Task: estimate the r2SCAN+rVV10 result for AlEt3 adsorbed on fluorinated monoclinic HfO2(001), with 7.6 bridging F per nm² (coverage 0.95 × 10¹⁴ cm⁻², molecular state) (remark: one of several forms of this termination; the surface is metastable, as it has a lower form).
Answer: length of the shortest adsorbate-to-surface C-Hf bond 2.52 Å, length of the shortest adsorbate-to-surface H-Hf bond 2.36 Å, length of the shortest adsorbate-to-surface Al-O bond 1.85 Å, largest-magnitude change in Al-C bond length on adsorption (signed) 0.143 Å and largest-magnitude change in C-H bond length on adsorption (signed) 0.018 Å